Computed values

r2SCAN meta-GGA gives Fe₃PtNi₄ (P1̄) a DOS within ~0.4 eV of E_F of 0.610 states/eV per atom, a degree of spin polarisation around E_F of -53.64 % and a largest atomic spin magnetic moment of 3.132 Bohr magnetons.

HSE06 hybrid DFT predicts that the V_Pd× defect (site 2 of 3) in Lu₃Pd₄ (R3̄) (28-atom supercell) has a DOS within ~0.4 eV of E_F of 0.389 states/eV per atom.

r2SCAN meta-GGA predicts that monoclinic V₆C₅ (C2/m) has a DOS within ~0.4 eV of E_F of 0.462 states/eV per atom.

HSE06 hybrid DFT predicts that HfRe₃S₄Te₄ (R3m) has a DOS within ~0.4 eV of E_F of 0.314 states/eV per atom.

r2SCAN meta-GGA gives the Pb_Co defect in fcc cobalt (1 of 27 replaced) a DOS within ~0.4 eV of E_F of 0.786 states/eV per atom, a degree of spin polarisation around E_F of -70.07 % and a largest atomic spin magnetic moment of 1.872 Bohr magnetons.

DFT (PBEsol) predicts that MgAg₂TeSe₄ (Imma) has a DOS within ~0.4 eV of E_F of 0.338 states/eV per atom.

DFT (PBEsol) predicts that the Mo_Mg defect (11-fold site) in beta′-Mg₉Si₅ (1 of 18 replaced) has a DOS within ~0.4 eV of E_F of 0.303 states/eV per atom.

optB88-vdW predicts that the Si_C defect in TiTaC₂ (I4₁/amd) (1 of 16 replaced) has a DOS within ~0.4 eV of E_F of 0.311 states/eV per atom.

r2SCAN-L predicts that the Zr_Ta defect in TaNbW₂ (F4̄3m) (x_Zr = 12.5%) has a DOS within ~0.4 eV of E_F of 0.786 states/eV per atom.

HSEsol predicts that the In_Hf defect in HfSi₂ (hafnium disilicide) (C2/c) (1 of 10 replaced) has a DOS within ~0.4 eV of E_F of 0.234 states/eV per atom.

HSEsol gives the V_Sn× defect (next to 4 Au and 2 Cu) in Au₂Cu₃InSn₆ (Cm) (36-atom supercell) a DOS within ~0.4 eV of E_F of 0.304 states/eV per atom.

optB88-vdW predicts that Pd3NiGe4 (Pm) has a DOS within ~0.4 eV of E_F of 0.319 states/eV per atom.

SOGGA gives a neutral Fe vacancy (next to 4 Ni, 4 Pd and 4 Pt) in Fe2Pt2PdNi3 (P4mm) (32-atom cell) a DOS within ~0.4 eV of E_F of 0.917 states/eV per atom, a degree of spin polarisation around E_F of -45.04 %, a M_tot per cell of 33.32 Bohr magnetons and a largest atomic spin magnetic moment of 3.107 Bohr magnetons.

HSE12 gives Ag₇In₆ (R3̄m) (remark: doubtful) a DOS within ~0.4 eV of E_F of 0.289 states/eV per atom.

DFT (PBEsol) gives the Cr_V defect (next to 1 Rh and 13 V) in V₇Rh (I4/mmm) (1 of 28 replaced) a DOS within ~0.4 eV of E_F of 0.934 states/eV per atom.

HSE06 hybrid DFT predicts that Hg₄PoTe₃ (Pm3̄m) has a DOS within ~0.4 eV of E_F of 0.441 states/eV per atom and a ΔH_mix relative to HgPo (Fm3̄m) and HgTe (Fm3̄m) of 3.729 meV per atom.

r2SCAN-L predicts that the Sb_Nb defect (site 1 of 3) in Ta₅Nb₃C₂N₂ (P3m1) (1 of 12 replaced) has a DOS within ~0.4 eV of E_F of 0.403 states/eV per atom.

BLYP predicts that the Bi_Ge defect in Cu₇Ge (Fm3̄m) (1 of 4 replaced) (remark: doubtful) has a DOS within ~0.4 eV of E_F of 0.314 states/eV per atom.

WC predicts that Ca5NbO6 (C2/m) has a DOS within ~0.4 eV of E_F of 0.493 states/eV per atom.

HSE06+D3(BJ) predicts that the V_Ta× defect in TaBSe (R3̄m) (24-atom supercell) has a DOS within ~0.4 eV of E_F of 0.256 states/eV per atom.

EV93 gives Bi substituting for Sn in Rh4Zn2SnSi (P4/mmm) (1 in 4) a DOS within ~0.4 eV of E_F of 0.335 states/eV per atom.

r2SCAN+SOC predicts that the Hf_Zr defect in MgZrAu₆ (C2/m) (1 of 4 replaced) has a DOS within ~0.4 eV of E_F of 0.341 states/eV per atom.

r2SCAN meta-GGA gives the Alᵢ× defect in BaCu₂Al₃ (P6/mmm) (36-atom supercell) (remark: doubtful: a label or description may not fit the structure that was computed) a DOS within ~0.4 eV of E_F of 0.315 states/eV per atom.

HSE06 hybrid DFT gives the As_Si defect in ZrPd₂Si₂ (I4/mmm) (1 of 10 replaced) a DOS within ~0.4 eV of E_F of 0.360 states/eV per atom.

AM05 predicts that In substituting for Ag in SrMg4AgZn2 (R-3m) (1 in 4) has a DOS within ~0.4 eV of E_F of 0.439 states/eV per atom.

r2SCAN+SOC predicts that Ti10Ga3As3 (P-62m) has a DOS within ~0.4 eV of E_F of 0.688 states/eV per atom.

vdW-DF gives the V_Pt× defect (next to 4 In, 6 Pd and 2 Pt) in PtPdIn (C2/m) (36-atom supercell) a DOS within ~0.4 eV of E_F of 0.341 states/eV per atom.

WC predicts that TiAu2Al (Fm-3m) has a DOS within ~0.4 eV of E_F of 0.653 states/eV per atom.

HSE06 hybrid DFT gives Ta₂Nb₄Si₅ (C2/c) a DOS within ~0.4 eV of E_F of 0.391 states/eV per atom.

AM05 gives the Se_P defect in Ni₈In₂P (P4/mmm) (1 of 4 replaced) a DOS within ~0.4 eV of E_F of 0.835 states/eV per atom.

AM05 gives Fe₂PtPdSi₂ (P4mm) a DOS within ~0.4 eV of E_F of 0.686 states/eV per atom, a degree of spin polarisation around E_F of -67.97 % and a largest atomic spin magnetic moment of 1.863 Bohr magnetons.

optPBE-vdW gives the Mg_Zn defect (site 2 of 2) in CaZn (P6₃/mmc) (1 of 16 replaced) a DOS within ~0.4 eV of E_F of 0.779 states/eV per atom.